{"formula": "amorphous InGaZnO₄", "case": "O atom (neighbours Ga at 1.86 Å (which has 5 O), Ga at 1.88 Å (4 O), In at 2.31 Å (4 O), In at 2.42 Å (6 O); 3.77 Å from the defect) at an O vacancy (charge 0; the missing O was bonded to 3 In and 1 Zn; nearest metals In at 1.7 Å, Zn at 1.7 Å, In at 2.3 Å, In at 2.6 Å and Ga at 3.6 Å), 1 eV broadening, energy scale calibrated to ZnO's measured peak", "xc": "r²SCAN with half a core hole", "remark": "such values missed their lab check; a learned potential made the glass", "O K-edge absorption onset at a cross section of 0.25 Mb [eV]": 532.36, "E_centroid (O K-edge XAS, 528–548 eV) [eV]": 539.01, "oxygen K-edge absorption peak energy (1st of 2 peaks) [eV]": 534.8, "hν at the 2nd of 2 O K-edge absorption maxima [eV]": 540.0}